SrCa4CdSe6 (space group C2/m)
functional: DFT-LDA
calculated smallest direct gap: 1.719 eV

CaAgMgSi2 (space group I-4m2)
functional: DFT (PBEsol)
volume: 19 Å³/atom